rhombohedral Mg3Se5Sn2 (space group R-3m, no. 166)
functional: HSE06
formation energy per atom: -0.95 eV/atom

tetragonal Ge2Mn2Y (space group I4/mmm, no. 139)
functional: LDA
formation energy per atom: -0.48 eV/atom

tetragonal MoO6Sc2 (space group I-42m, no. 121)
functional: r2SCAN
formation energy per atom: -3.04 eV/atom

monoclinic Rb2S3ScSeY (space group Pm, no. 6)
functional: LDA
formation energy per atom: -1.89 eV/atom

orthorhombic CdMg2SeTe2 (space group C222, no. 21)
functional: HSE06
formation energy per atom: -0.88 eV/atom

orthorhombic ordered Hf0.5Ti1.5N (space group Imma, no. 74)
functional: PBEsol
formation energy per atom: -1.41 eV/atom

tetragonal Cs2F5MoO (space group I4mm, no. 107)
functional: r2SCAN
formation energy per atom: -2.91 eV/atom

RuPdNi2Si8 (space group P4/mmm)
functional: HSE06
formation energy per atom: -0.38 eV/atom

Al2Ga2PAsSb2 (space group Amm2)
functional: r2SCAN+D4
formation energy per atom: -0.34 eV/atom

InGaAlN3 (space group P63mc)
functional: r2SCAN
formation energy per atom: -0.69 eV/atom

cubic CaCu5 (space group F-43m, no. 216)
functional: r2SCAN
formation energy per atom: -0.03 eV/atom

CaAu2In2 (space group I4/mmm)
functional: optB86b-vdW
remark: doubtful: it includes the strain energy of another functional's geometry
formation energy per atom: -0.47 eV/atom

trigonal AlFLi2O2 (space group P-3m1, no. 164)
functional: LAK
formation energy per atom: -3.11 eV/atom

SnZnS2 (space group R-3m)
functional: rSCAN
remark: doubtful: it includes the strain energy of another functional's geometry
formation energy per atom: -0.48 eV/atom

LaSc3 (space group P-6m2)
functional: vdW-DF2
formation energy per atom: 0.10 eV/atom

Sc4Te5S (space group P-1)
functional: HSE06
formation energy per atom: -1.51 eV/atom

cubic dititanium carbide
functional: PBEsol
formation energy per atom: -0.72 eV/atom

Hf2ZrTa3Cr6 (space group Cmmm)
functional: optB88-vdW
remark: doubtful: it includes the strain energy of another functional's geometry
formation energy per atom: 0.10 eV/atom

monoclinic Cu2MgSSeSiTe2 (space group Cm, no. 8)
functional: PBEsol
formation energy per atom: -0.40 eV/atom

HfMo2Si6 (space group C222)
functional: MS2
formation energy per atom: -0.33 eV/atom

tetragonal HfN2OTi (space group I4mm, no. 107)
functional: RPA@r2SCAN
formation energy per atom: -2.06 eV/atom

tetragonal Fe2Mg2Y (space group I4/mmm, no. 139)
functional: MS0
formation energy per atom: 0.14 eV/atom

lithium niobate-type zinc metagermanate
functional: RPA@r2SCAN
formation energy per atom: -1.77 eV/atom

AgRu7 (space group P4/mmm)
functional: OFR2
formation energy per atom: 0.22 eV/atom